DFT results

Compound  Space group  Case  experiment  Functional  Binding energy of the lowest zero-momentum exciton [eV]  Optical gap (lowest bright exciton) [eV]  Refractive index at 589 nm including excitonic effects
InSbF6  C2/m, monoclinic  +1.5% shear strain between [100] and [010]  -  HSE06+BSE  0.955  3.924  1.839
TiMg6O8  Fm-3m, cubic  +1.5% uniaxial strain along [001], other dimensions held  -  HSE06+BSE  1.873  3.833  1.902
GeSe2O6  P21/c  -  -  HSE06+BSE  0.820  5.078  1.962
GaPOS3  P1, triclinic  +1.2% uniaxial strain along [001]  -  G0W0+BSE  0.621  4.805  2.213
ScNa3P2O8  C2/m, monoclinic  -  -  HSE06+BSE  1.296  5.349  1.712
h-BN  P63/mmc  -  exciton binding energy = 130 meV (hexagonal), refractive index = 1.952 (3-coordinated, at 589 nm, mean over crystal directions)  HSE06+BSE  0.850  5.225  2.183
AlCsC2O6  R-3, rhombohedral  -  -  HSE06+BSE  2.976  5.742  1.694
YO2  C2/m, monoclinic  -  -  HSE06+BSE  1.886  3.960  2.017